Calculated properties

According to DLPNO-CCSD(T)/CBS//B3LYP-D4 plus ωB97M-V/SMD solvation, the aqueous reaction CH3C(O)OOH + Si(OH)(CH3)(OSiH3)2 → CH3COOH + Si(OH)(OCH3)(OSiH3)2 (undissociated molecules at 1 mol/L in pure water, no explicit solvent) (remark: checked against only a few measurements) has a Gibbs energy of reaction at 25 °C of -332.9 kJ/mol.
According to DD-PBE0 on HSE06 geometries, the Li–vacancy complex (LiGa–VO) in β-Ga2O3 (charge -1, spin 1/2, on the O site with 3 Ga at a mean 1.91 Å and the Ga site with 6 O at a mean 2.00 Å, about C1 symmetry, nucleus: O with 3 Ga at 1.85 to 1.94 Å, 1.85 Å from the atom with the most spin) (remark: this charge is never the stable one) has an isotropic ¹⁷O hyperfine coupling a of -46.2 MHz, an axial ¹⁷O hyperfine coupling b (A∥ = a + 2b) of -10.1 MHz, a quadrupole coupling eQVzz/h of ¹⁷O of 6.80 MHz and a net spin on the atom (in its Voronoi cell) of 0.059 electrons.
According to transition-state theory on r2SCAN+rVV10, the reaction Si-H* + Si2Cl6 → Si-Si(SiCl3)Cl2* + HCl (ligand exchange on a hydrogen-ended surface; SiCl3 = trichlorosilyl) on Si(110) with each surface Si atom capped by one hydrogen atom (1.25 nm² supercell) (remark: not checked against measurements) has a log10 of the rate constant of crossing the barrier in s⁻¹ (from the adsorbed state, 300 °C) of -9.1 and a log10 of the rate constant of crossing the barrier in s⁻¹ (from the adsorbed state, 400 °C) of -5.9.
At the optB88-vdW//rev-vdW-DF2 level, the reaction Ti(N(CH3)2)2Cl2* → Ti(N(CH3)2)2Cl* + Cl* on Si-terminated C54-TiSi2(111) precovered with 13.9 H per nm² (1.36 nm² cell) (remark: the same calculation in rev-vdW-DF2 missed its lab check on clean surfaces' barriers; the surface itself rearranges; may include a further rebuilding of the surface) shows an activation barrier from the adsorbed reactant of 0.98 eV.
According to harmonic transition-state theory on r2SCAN+rVV10//rev-vdW-DF2, SiH3CH3* splitting into CH3* and SiH3* on the (112) facet of tetragonal MoSi2, Si-terminated, with 12.1 O per nm² preadsorbed (surface cell area 1.24 nm²) (remark: the same calculation in rev-vdW-DF2 missed its lab check on clean surfaces' barriers; the layer has a lower arrangement that the search missed; the surface itself rearranges; may include a further rebuilding of the surface; only an estimate, as no saddle converged) has a log10 of the reaction probability per collision from the gas (300 °C, if the layer doesn't block it) of -9.3.
According to RPBE//rev-vdW-DF2, H2O adsorbed on Ru(10-15) precovered with 2.4 Me-amd per nm² (1.69 nm² cell, Me-amd: N,N'-dimethylacetamidinate) (remark: the same calculation in rev-vdW-DF2 missed its lab check on clean surfaces; the clean surface's cell may differ in width) has a change in adsorption energy from the clean surface (positive if weaker) of 0.48 eV.
At the LAK on r2SCAN geometries level, an O atom (bonded to 2 Ga and 1 Zn at 1.85 to 1.95 Å) (the higher in coupling of 2 such) in amorphous Ga-Zn oxide (Ga:Zn = 1:1) (defect-free, quenched sample 8) (remark: such values missed their lab check; a learned potential made the glass) shows a quadrupole coupling C_Q of ¹⁷O of 5.94 MHz.
At the ωB97M-V/SMD//B3LYP-D4 level, the Ge-Ge bond oxidation of GeH(GeH3)(OH)-GeH3 (germanium cluster model) by H2O2 with HCl in aqueous solution (3 additional explicit water molecules, 1 M preassociated etchant, stepwise oxidation) (remark: this method missed its lab check; ωB97M-V's barriers for Ge and SiGe are far above those from measured etch rates) shows a Gibbs energy barrier at 25 °C (largest rise from the reactants or any minimum reached first) of 118.2 kJ/mol and a log10 of the Eyring rate per bond in s⁻¹ (25 °C, 1 mol/L of preassociated etchant) of -7.9.
At the r2SCAN level, cleavage on the (0001) plane of VSi2 (P6222) (C40 structure, cut between atomic planes 2.11 Å apart, with V and Si outermost on both sides) (remark: r2SCAN probably overstates the clean faces' magnetism) shows a rigid separation energy (at a rigid opening of 1.05 Å) of 3.114 J/m², a rigid separation energy (at a rigid opening of 1.4 Å) of 3.613 J/m², a rigid separation energy (at a rigid opening of 1.9 Å) of 3.919 J/m², a rigid separation energy (at a rigid opening of 2.6 Å) of 4.100 J/m², a rigid separation energy (at a rigid opening of 3.6 Å) of 4.206 J/m² and a rigid separation energy (rigidly separated, far apart) of 4.261 J/m².
According to PBEsol at r2SCAN's lattice, Be on Al's site next to Hf on Al's site in wurtzite AlN (P63mc) (charge +1, C1 symmetry) has a mean distance from Be to 3 N neighbours (for the defect's Be) of 1.711 Å.
At the r2SCAN level, Ge at the bcc Mo Σ19 (116)[1-10] symmetric tilt boundary (ground-state interstitial site, Γ = 1/0.61 atoms/nm²) (remark: this method missed its lab check) shows a segregation energy from a substitutional site in bulk Mo (negative if bound) of -0.57 eV.
According to LAK ΔSCF on r2SCAN geometries, a metal with a share of the trapped electrons at an O vacancy (charge 0) in In-Ga-O in the amorphous phase (In:Ga at. ratio 1:2) (remark: not checked against measurements; a learned potential made the glass; some sites may ionize in a larger cell; some sites include a lasting rearrangement of the glass) has a core-level Ga 2p binding-energy shift (relative to its element's mean in the defect-free film, mean over 38 sites where that is Ga) of -0.40 eV, a core-level Ga 2p binding-energy shift (relative to its element's mean in the defect-free film, lowest of 38 sites where that is Ga) of -1.15 eV, a core-level Ga 2p binding-energy shift (relative to its element's mean in the defect-free film, highest of 38 sites where that is Ga) of 0.17 eV, a scatter (1σ) of the core-level Ga 2p binding-energy shift (over 38 sites where that is Ga) of 0.28 eV, a core-level Ga 2p binding-energy shift (relative to its element's mean in the defect-free film, mean over the 32 sites where it's bonded to 3 O) of -0.40 eV and a core-level Ga 2p binding-energy shift (relative to its element's mean in the defect-free film, mean over the 6 sites where it's bonded to 4 O) of -0.38 eV.
According to rev-vdW-DF2, splitting of SiFN(CH3)2* into N(CH3)2* + SiF* on the mixed cobalt/silicon-terminated CoSi2(110) surface (remark: this method missed its lab check; the surface itself rearranges) has an activation barrier from the adsorbed reactant of 0.49 eV.
At the DD-PBE0 on HSE06 geometries level, a Si substitutional on Y (SiY) in cubic Y2O3 (Ia-3) (charge +2, spin 1/2, on the Y site with 6 O at a mean 2.28 Å, about C1 symmetry, nucleus: Y with 6 O at 2.19 to 2.43 Å, 2.31 Å from the atom with the most spin) (remark: the isotropic part lacks core polarization) shows an isotropic ⁸⁹Y hyperfine coupling a of 5.35 MHz and an axial ⁸⁹Y hyperfine coupling b (A∥ = a + 2b) of 0.20 MHz.
According to DD-PBE0 on HSE06 geometries, the N–Sr complex (NO–SrLa) in hexagonal La2O3 (charge +3, spin 1/2, on the O site with 4 La at a mean 2.39 Å, about C1 symmetry, nucleus: La with 7 O at 2.34 to 2.78 Å, 3.78 Å from the atom with the most spin, mean of 2 alike) has a net spin on the atom (in its Voronoi cell) of 0.004 electrons.
According to DD-PBE0 on HSE06 geometries, the O–vacancy complex (ON–VN) in wurtzite GaN (P63mc) (charge +1, spin 1/2, about Cs symmetry, nucleus: N with 4 Ga at 1.94 to 1.95 Å, 3.73 Å from the atom with the most spin, mean of 2 alike) has an isotropic ¹⁴N hyperfine coupling a of 13.0 MHz, an axial ¹⁴N hyperfine coupling b (A∥ = a + 2b) of 1.43 MHz, a quadrupole coupling eQVzz/h of ¹⁴N of 0.39 MHz and a net spin on the atom (in its Voronoi cell) of 0.032 electrons.
According to PBEsol, a single Ni adatom on Ag(110) (remark: the same calculation in r2SCAN+rVV10 missed its lab check on barriers; the adatom is metastable, as it's lower once it enters or rearranges the surface) has a hopping diffusion barrier in the easiest direction of 0.364 eV, a hopping diffusion barrier in the second easiest direction of 1.615 eV and a barrier for exchange with a surface atom of 0.315 eV.
At the ωB97M-V//ωB97X-D3(BJ) level, the reactant complex for gas-phase abstraction from RhH(CO)4 by CF3 to give Rh(CO)4 and CHF3 (doublet spin state) (remark: not checked against measurements) shows an enthalpy at 298 K relative to the separated reactants of -2.8 kJ/mol.
According to r2SCAN+rVV10, a free-standing (110) film of 6 cation layers cut from rutile (P42/mnm) TiO2 (2×1 cell, bare, doped with 1 Zn for Ti and 1 O vacancy per 38 Å² cell, dopants in the second cation layer) (remark: not checked against measurements; the k-mesh can miss a band edge) has an ionisation energy (face near the dopants) of 8.04 eV, an ionisation energy (far face) of 7.57 eV, an electron affinity (face near the dopants) of 5.74 eV, an electron affinity (far face) of 5.26 eV and a theoretical band gap (counting any surface states) of 2.30 eV.
According to r2SCAN-D4//ωB97X-D3(BJ), the reactant complex (RC) for the ligand-exchange reaction MoH(O)2Br + AlH3 → MoH2(O)2 + AlH2Br in the gas phase (multiplicity = 1) (remark: not checked against measurements) has an enthalpy at 298 K relative to the separated reactants of -107.0 kJ/mol.
According to PBEsol on r2SCAN+rVV10 geometries, substitutional Sn on the Zn site at the 180° domain wall lying in the (21-30) plane of wurtzite ZnO (IDB* domain wall, kink-to-kink distance 2½ cells, step carried by the kinks already present, charge state q = +2, planar defect density of 1 per 89 Å² of wall) (remark: not checked against measurements; uncorrected for its images' field, which can attract the wall) has a barrier for the wall to step through the defect (easier direction) of 0.143 eV, a barrier for the wall to step through the defect (harder direction) of 0.146 eV, a highest overall climb for the wall to pass the defect (easier direction) of 0.780 eV and a highest overall climb for the wall to pass the defect (harder direction) of 0.782 eV.
According to rev-vdW-DF2, the fragmentation of Ir(100)-bound BHOC(CF3)(CHC(CF3)(O)) into BH and hexafluoroacetylacetonate (hfac) adsorbates (hfac: hexafluoroacetylacetonate) (remark: this method missed its lab check) has an activation barrier from the adsorbed reactant of 0.66 eV.
According to HSE06-D3(BJ)//r2SCAN+rVV10, a neutral B atom on In's site in clean (2×4)-reconstructed (001) surface of InP with mixed dimers (2.77 nm² surface cell) (remark: r2SCAN+rVV10 missed its lab check) has a segregation energy from the sixth atomic layer to the top atomic layer (negative if favourable) of 0.42 eV, a segregation energy from the sixth atomic layer to the second atomic layer (a fourfold site next to two cations) (negative if favourable) of 0.19 eV, a segregation energy from the sixth atomic layer to the second atomic layer (a threefold site next to one cation) (negative if favourable) of 0.12 eV and a segregation energy from the sixth atomic layer to the fourth atomic layer (negative if favourable) of -0.35 eV.
At the r2SCAN molecular dynamics level, the recoil ejection of OH from the surface of hydroxylated m-ZrO2 (001) bearing 7.5 bridge-bonded OH groups per nm² (OH launched as a whole with 7.275 eV along the outward normal, its O having 2 bonds to surface Zr and lying 0.48 Å below the outermost atom, 1.07 nm² surface cell, T = 0 K, single trajectory) shows a largest displacement in the slab (as the OH comes clear) of 0.46 Å.
According to RPBE ΔSCF on r2SCAN+rVV10 geometries, a C atom (bonded to H and 2 C; C-C 1.40 to 1.46 Å) of intact adsorbed Pt(MeCp)Me3 on distorted form of the adsorbate-free c-TaN(100) surface (areal coverage of 0.65 per square nanometer) (remark: its lab check passed, but had no case like this; the thin slab distorts; the surface is metastable, as it has a lower form; partly dissociated, with a bond stretched by over 18%; the slab is probably too thin, so it may be 0.4 eV off) has a core-level C 1s binding energy (from the Fermi level, calibrated to one measured line) of 284.54 eV.
At the DD-PBE0 on HSE06 geometries level, Hf on Si's site next to interstitial Cu in α-quartz SiO2 (P3221) (charge +2, spin 1/2, about C1 symmetry, nucleus: Cu with 4 O at 1.89 to 2.24 Å, part of the defect and with the most spin) shows a net spin on the atom (in its Voronoi cell) of 0.849 electrons.
At the B3LYP-D4/C-PCM with 12 explicit outer waters level, [Fe(C3H4N2)2(OH)(H2O)3]²⁺(aq) (octahedral, sextet, ligand bound by 2 ring N, protonated at ring N ×2; ligand, in any protonation state: imidazole) shows a mean bond length from Fe to the ligand's ring N of 2.105 Å, a mean bond length from Fe to hydroxide of 1.883 Å, a mean bond length from Fe to water of 2.119 Å, a number of hydrogen bonds donated to the outer waters of 8 and a number of hydrogen bonds accepted from the outer waters of 2.
According to rev-vdW-DF2, Rh(CH2CHCHCH2)(a) → Rh(a) + CH2CHCHCH2(a) on the (100) face of rhodium (remark: this method missed its lab check) has an activation barrier from the adsorbed reactant of 0.29 eV.
According to r2SCAN+rVV10 on r2SCAN geometries, one impact of a neutral 25 eV Ar atom on bare Ge(100)-p(2×2) surface with asymmetric dimers (incident along the surface normal, impact point 0.1 Å from the centre of the widest gap among the topmost atoms, path 1.88 Å from Ge at 1.6 Å below the top and 0.26 Å from Ge at 3.0 Å below the top, substrate at 0 K, snapshot at maximum force on the projectile) (remark: not checked against measurements; one trajectory, not a mean) has a potential energy (relative to the slab at rest and the projectile far away) of 16.93 eV.
According to HISS, the N_O defect near the Al2O3-on-Al0.25Ga0.75N(0001) interface (2.9 Å into the amorphous Al2O3 from interface 2, the N face, (000-1), of Al0.25Ga0.75N against Al2O3, at a site bonded to 3 Al, Fermi level at the VBM of Al0.25Ga0.75N, against N2 molecules and O2 molecules) (remark: one site in one model; not converged with the cell's size; its depth differs with its charge; not checked against measurements) has a formation energy (charge +2) of 2.95 eV.
According to ωB97M-V/SMD//B3LYP-D4, Zr–O bond cleavage in Zr(OH)3-OZr(OH)3 (a cluster model of ZrO2) by H2SO4 in aqueous solution (3 extra explicit H2O, [preassociated etchant] = 1 M, via initial coordination of the entering group to the metal) (remark: this method missed its lab check; includes the metal's uptake of water; the metal may hold too few waters; forms with a further bridge, which can be much lower, were left out) has an electronic energy of the second intermediate relative to the separated reactants (with the bond whole and a new group other than water on the metal) of -244.6 kJ/mol and an electronic energy of the third transition state relative to the separated reactants (H transfer) of -198.1 kJ/mol.
According to r2SCAN+rVV10, one Ne atom in amorphous-phase SnO2 (site of lowest insertion energy in one supercell, nearest atom of the unperturbed glass 1.49 Å from its center, tightest contact Ne–O 2.38 Å) (remark: not checked against measurements; a learned potential made the glass; bonds of the glass change) has a solution energy (from the free gas, negative if bound) of 0.54 eV and a zero-point correction to the solution energy of 0.04 eV.